| crystal | space group | system | experiment | method | remark | result |
|---|---|---|---|---|---|---|
| Na2S3 | Fdd2 | - | - | r2SCAN | - | ρ_calc 1.844 g cm⁻³; mean nearest-neighbor separation 2.373 Å; unit-cell parameter a 10.46 Å; b-axis length 21.48 Å; mean Na-site bond distance (CN = 3) 2.808 Å |
| RbTaF6 | Fm-3m | uniaxially strained by +1% along [001] | - | PBEsol | - | εs 4 |
| ScAl3O6 | P-6m2 | - | - | LDA | doubtful: it includes the strain energy of another functional's geometry | formation enthalpy -3.3 eV/atom |
| ScAlF6 | R-3 | - | - | OFR2 | doubtful | harmonic mean of the directional hole effective masses 9.292 m_0 |
| Cd4SnTe5 | R3m | - | - | PBEsol | - | average volume per atom 36 Å³/atom |
| ordered Hf0.5Ti0.5O2 | P2/c | - | Hf0.5Ti0.5O2 (orthorhombic, Pbcn): optical gap 3.42 eV (nanostructure, nanocrystalline sputtered film, allowed indirect transition, optical transmission) | DD-r2SCANH | - | calculated VBM–CBM gap 5.2 eV |
| TaNbVN3 | P-6 | - | - | r2SCAN+SOC | - | formation enthalpy -1.2 eV/atom |
| GdHAt2 | P63/mmc | - | - | rVV10 | without LO-TO splitting | top zone-centre optical mode 807 cm^-1 |